Calculated properties

transition-state theory with Eckart tunneling on PBE0-D3(BJ)//ωB97X-D3(BJ) run on abstraction reaction RhH(CO)4 + CH3 → Rh(CO)4 + CH4 in the gas phase (remark: not checked against measurements; overstated, as the saddle lies below the reactants) finished: log₁₀ of the second-order rate constant (cm³ molecule⁻¹ s⁻¹) in the infinite-pressure limit at 100 °C = -11.7, log₁₀ of the second-order rate constant (cm³ molecule⁻¹ s⁻¹) in the infinite-pressure limit at 200 °C = -11.8, log₁₀ of the second-order rate constant (cm³ molecule⁻¹ s⁻¹) in the infinite-pressure limit at 300 °C = -11.9, log₁₀ of the second-order rate constant (cm³ molecule⁻¹ s⁻¹) in the infinite-pressure limit at 400 °C = -11.9
HSE06 ΔSCF on r2SCAN+rVV10 geometries run on gaseous trimethoxo(pentamethylcyclopentadienyl)titanium (Ti(C5Me5)(OMe)3), Ti atom (bonded to 3 O and 5 C), isolated molecule (remark: less sure for a transition metal in a compound) finished: Ti 2p3/2 core-level shift with respect to Ti bound to 4 Cl atoms in gaseous TiCl4 = -3.49 eV
ωB97M-V without VV10//ωB97X-D3(BJ) run on gaseous GaH(OMe)2, name: hydridodimethoxogallium finished: dipole moment μ = 1.40 D
HSE06 ΔSCF on r2SCAN geometries run on diamond-cubic germanium, defect pair of interstitial oxygen and substitutional nitrogen, at the measured lattice, charge -1, atom: O with 2 Ge at 1.77 to 1.81 Å, part of the defect (remark: such values missed their lab check; one k-point can split like atoms by about 0.3 eV) finished: O 1s binding energy minus that of interstitial oxygen in charge state 0 = 0.01 eV
rev-vdW-DF2 run on SiH(NMe2)3 adsorbed on bare NiAl(110), coverage 1.08 per nm², reacted: split into SiC6H18N3 (on Al and Ni) and H (on Ni), 1 Si-H bond opened (remark: the same calculation in r2SCAN+rVV10 missed its lab check; other products may be lower) finished: reaction energy for chemisorption from the gas, with reaction at the surface (negative = exothermic) = -1.93 eV
HSE06 on r2SCAN+rVV10 geometries run on zinc blende AlN with Er on 8.33% of the cation sites, stress-free, one quasi-random Al44Er4N48 cell (remark: this method missed its lab check; 4f levels left out) finished: calculated band gap Eg (counting any defect levels) = 4.3 eV
LAK + Boltzmann transport with a constant mean free path run on SrAu2Ga2 (P4/nmm), r2SCAN structure (remark: the same calculation in r2SCAN missed its lab check; the mean Hall coefficient's sign depends on the scattering that is assumed; so anisotropic that a polycrystal's value can lie far from the mean) finished: weak-field ordinary Hall coefficient at 295 K with the magnetic field along the a axis = 0.687 ×10⁻¹⁰ m³/C, low-field ordinary Hall coefficient RH at 295 K for B ∥ c = 0.670 ×10⁻¹⁰ m³/C, orientation-averaged normal Hall coefficient at 295 K (low field, negative for n-type conduction) = 0.682 ×10⁻¹⁰ m³/C
RPBE//r2SCAN+rVV10 run on H/Si(001)-(2×1), H-covered everywhere but the reaction site, reaction Br* + H* → HBr(g) (recombinative desorption) at neighbouring atoms of two dimers in one row (Si-Br and Ge-H), surface supercell of 2.36 nm² (remark: r2SCAN+rVV10 missed its lab check on barriers; no saddle was found) finished: energy barrier = 2.44 eV
PBE0-D3(BJ) run on gaseous ZrH (remark: spin-orbit coupling is treated only roughly; a ground state's spin is unsure) finished: Zr-H bond length (central atom to ligand) = 1.859 Å, IAO net atomic charge on the central zirconium atom = 0.32 e, Q_Bader of the central Zr = 0.57 e
rev-vdW-DF2 run on *CH3CCHC(CH3)O + *O → *CH3CCHC(CH2)O + *OH on Mo(110) (remark: not checked against measurements) finished: energy of reaction with all species adsorbed separately = 0.56 eV
PBEsol run on (In + Cl)-doped rutile TiO2 (8-f.u. cell, 2 Ti replaced with In, 2 O replaced with Cl), lowest arrangement found, stress-free, space group Imma, the ideal rutile cell's axes a ≤ b, single domain at 0 K and fixed strain (remark: the same calculation in r2SCAN+rVV10 missed its lab check; undoped rutile TiO2 comes out much too soft) finished: lowest principal value of the static dielectric constant κ = 36.2, second-largest principal static dielectric constant = 51.2, ε_static (largest eigenvalue) = 372
r2SCAN-D4/SMD//B3LYP-D4 with no outer waters run on reaction [Ga(H2O)6]³⁺ + C3H6NO3⁻ ⇌ [Ga(C3H6NO3)(H2O)4]²⁺ + 2 H2O in aqueous solution, ligand, in any protonation state: L-serinate (remark: the same calculation in ωB97M-V/SMD missed its lab check; the method's mean absolute error on like measurements is 8.8 log units) finished: log10 of the association constant at 25 °C = 22.3
HSE06 ΔSCF on r2SCAN+rVV10 geometries run on gaseous bis(pentamethylcyclopentadienyl)strontium (Sr(C5Me5)2), Sr atom (bonded to 10 C), isolated molecular species (remark: its lab check passed, but lacked some of these elements) finished: core-level Sr 3d5/2 binding-energy shift (relative to Sr bonded to 10 C in gaseous SrCp2) = -0.90 eV
ωB97M-V//ωB97X-D3(BJ) run on gas-phase dissociative ionization e⁻ + Ga(acac)3 → Ga(acac)2⁺ + acac + 2 e⁻, acac: acetylacetonato (remark: not checked against measurements) finished: thermochemical onset at 0 K = 8.74 eV
HSE06 on r2SCAN geometries run on a-InGaZnO (In:Ga:Zn = 2:1:2), In atom (bonded to 6 O; 2.46 Å from the defect) at interstitial H (charge +1; as a hydroxyl; nearest metals Ga at 2.3 Å, Zn at 2.5 Å, In at 2.5 Å, Ga at 2.6 Å and Zn at 2.9 Å) (remark: such values missed their lab check, which had only other elements; a learned potential made the glass) finished: ¹¹⁵In quadrupolar coupling constant C_Q = -160 MHz
rev-vdW-DF2//r2SCAN+rVV10 run on rearranged form of amorphous Al2O3 with OH, after replacing 5.4 OH per nm² by Br, removal of one surface atom as AlBr3(g), 1.11 nm² cell (remark: not checked against measurements; a rebuilt layer, which a real surface needn't reach; an upper bound; one patch of a glass that a learned potential made) finished: energy required for removal at the least strongly held site found, any ligands being taken from the surface = 4.68 eV
TASK on r2SCAN geometries run on La-doped β-Ga2O3 (C2/m, 4.17% of Ga sites substituted, 1.6×10²¹ cm⁻³), uncharged dopants in a regular array, each next to 6 oxygen atoms, r2SCAN lattice as before doping, mirror-only site symmetry, SOC ignored (remark: not checked against measurements) finished: calculated ⟨E⟩ − Ev of the impurity band in the bandgap = 0.16 eV, calculated lowest energy of the dopant-induced band in the gap, referenced to the top of the valence band = 0.10 eV, calculated upper edge of the dopant-induced band in the gap with respect to the valence-band maximum = 0.22 eV, in-gap impurity band (IB) occupancy = 100 %, degree of localisation on La of the impurity band in the gap = 7 %, weight on the first coordination shell of La of the impurity band (IB) within the bandgap = 55 %
r2SCAN run on a-InGaZnO (In:Ga:Zn = 3:1:2), 12 O atoms (those within 4 Å of the defect) at an O vacancy (charge 0; the missing O was bonded to 1 In, 1 Ga and 2 Zn; nearest metals Ga at 1.8 Å, Zn at 1.9 Å, Zn at 2.4 Å, In at 2.5 Å and In at 3.4 Å) (remark: not checked against measurements; a learned potential made the glass) finished: mean O 1s binding energy shift in the initial-state approximation, relative to the same atoms without the defect = 0.04 eV
r2SCAN run on substitutional N on the O site in amorphous In-Zn-O (In:Zn = 1:5), charge +1, as N bonded to an O, with O bonded to Zn at 1.94 Å, In at 2.20 Å, In at 2.56 Å, and N bonded to Zn at 1.95 Å, In at 2.11 Å, In at 2.29 Å (remark: a learned potential made the glass) finished: d(O–N) = 1.523 Å, highest harmonic vibrational frequency of the defect atoms (host fixed) = 785 cm^-1, atoms-in-molecules (AIM) charge on that oxygen atom = -0.90 e, atoms-in-molecules (AIM) charge on that nitrogen atom = -0.85 e
LAK ΔSCF on r2SCAN geometries run on amorphous In2O3 (a-In2O3), In atom (neighbours O at 2.08, 2.17, 2.24, 2.30 and 2.62 Å; H at 1.81 Å; nearest metal In at 3.21 Å; 1.81 Å from the defect) at an O vacancy holding one H (charge +1; as H on metal; the missing O was bonded to 4 In; nearest metals In at 2.0 Å, In at 2.5 Å, In at 2.6 Å, In at 3.0 Å and In at 3.7 Å) (remark: not checked against measurements; a learned potential made the glass; without the cell's charged background, about 0.2 eV higher per unit of positive charge) finished: core-electron binding energy shift ΔCEBE of In 3d from the In mean in the defect-free film = 0.42 eV
r2SCAN on HSE06 geometries run on β-Si3N4 (P63/m), C on Si's site next to interstitial O, charge -1, spin 1/2, about C1 symmetry, nucleus: Si with 4 N at 1.71 to 1.75 Å, 1.71 Å from the atom with the most spin (remark: this charge is never the stable one; the isotropic part lacks core polarization) finished: ²⁹Si isotropic hyperfine coupling constant = 32.9 MHz, axial spin-dipolar term b of the ²⁹Si A-tensor (A∥ = a_iso + 2b) = -0.73 MHz
optB88-vdW//rev-vdW-DF2 run on CH2C(CH2)CCH on CsCl-type RuSi(110) terminated by both Ru and Si (remark: the same calculation in rev-vdW-DF2 missed its lab check) finished: ΔE_form (ref. CH4(g) and H2(g)) = 5.82 eV
HSE06 on r2SCAN geometries run on ZnO (P63mc) with In on 6.25% of the Zn sites (2.6×10²¹ cm⁻³), periodic array of neutral dopants, at the undoped r2SCAN lattice, no spin-orbit coupling (remark: this method missed its lab check) finished: calculated ΔEg (undoped host, same electron density, jellium background) = -0.273 eV, absorption-edge blueshift for the pristine host with as many added electrons and a uniform compensating background = 1.819 eV, optical effective mass of the undoped host with the same number of electrons added in a jellium background = 0.531 m_0, unscreened free-carrier plasma energy of the undoped crystal with as many electrons and a uniform neutralising background = 2.62 eV
PBEsol run on polar orthorhombic Hf0.5Zr0.5O2 (space group Pca2_1) with 6.25% of the cations replaced by Y and 6.25% by Ta, zero stress, single Hf14Zr14Y2Ta2O64 SQS, single domain, axis 1 ∥ long axis, axis 3 ∥ P (fluorite reference) (remark: not checked against measurements) finished: piezoelectric stress constant e33 = -1.45 C/m², piezoelectric stress constant e31 = -1.61 C/m², piezoelectric stress constant e32 = -1.55 C/m², piezoelectric stress constant e15 = -0.24 C/m², piezoelectric stress constant e24 = 0.74 C/m²
r2SCAN-D4//ωB97X-D3(BJ) run on the gas-phase dissociative ionization e⁻ + CrOCl3 → CrCl3 + O⁺ + 2 e⁻ (remark: not checked against measurements) finished: thermochemical onset at 0 K = 18.38 eV
transition-state theory on optB88-vdW//r2SCAN+rVV10 run on clean Ru(0001), reaction Ru(chd)(CO)3 → C9H7O3Ru* + H* (by C-H scission; Ru(chd)(CO)3 = tricarbonyl(1,3-cyclohexadiene)ruthenium) at a full inhibitor layer of ethanol (bound by EtOH → C2H5O* + ½ H2; 5.7 per nm²), 1.57 nm² slab cell, gas phase at 10 Pa (remark: not checked against measurements; an unconfirmed saddle; no path to this product was searched; the inhibitors move aside, over an unknown barrier; with estimated vibrations) finished: log10 of the net turnover frequency in s⁻¹ at 150 °C, neglecting competing reactions = -17.6, log10 of the net turnover frequency in s⁻¹ at 250 °C, neglecting competing reactions = -15.0, log10 of the net turnover frequency in s⁻¹ at 350 °C, neglecting competing reactions = -13.2
r2SCAN+rVV10//rev-vdW-DF2 run on the reaction AlCl* + H* → Al* + HCl* on Co(0001) (remark: this method puts whole depositions too far uphill) finished: energy of reaction with all species adsorbed separately = 2.66 eV
ωB97M-V//r2SCAN+rVV10 run on hydroxylated monoclinic ZrO2(-111), with 4.5 bridging OH per nm², reaction O-H* + MoO2Cl2 → O-MoO2Cl* + HCl (first ligand exchange), 1.33 nm² cell (remark: r2SCAN+rVV10 missed its lab check on barriers) finished: Ea (relative to the adsorbed state) = 0.89 eV, saddle-point energy relative to the separated reactants = -1.83 eV, activation energy of the reverse reaction starting from the adsorbed products = 0.45 eV, overall kinetic barrier for reaction and desorption (largest cumulative climb between any state and a later one) = 0.89 eV
B2GP-PLYP-D3(BJ)//ωB97X-D3(BJ) run on gaseous AlH2, name: aluminium dihydride finished: first adiabatic ionization energy = 7.06 eV
LAK on r2SCAN geometries run on reduced-density amorphous InGaZnO4 (ρ = 4.75 g cm⁻³), O atom (bonded to 2 In and 1 Zn; 3.49 Å from the defect) at interstitial H (charge -1; as H on metal; nearest metals Ga at 1.7 Å, Zn at 1.8 Å, Ga at 3.1 Å, In at 3.4 Å and In at 3.5 Å) (remark: such values missed their lab check; a learned potential made the glass; usually not the lowest form at this charge) finished: ¹⁷O quadrupolar coupling constant C_Q = 3.92 MHz
a collision-limit estimate on CCSD(T)//PBE0-D3(BJ) run on gas-phase reaction TiCl3(NH2) → TiCl2(NH2) + Cl (remark: not checked against measurements) finished: log10(k∞,max/s⁻¹) at 200 °C = -26.3, log10(k∞,max/s⁻¹) at 300 °C = -18.8, log10(k∞,max/s⁻¹) at 400 °C = -13.6
rev-vdW-DF2 run on CH3CHI/Cu(111) adsorption system (remark: this method missed its lab check) finished: E_form (ref. CH4(g), HI(g), H2(g)) = 1.45 eV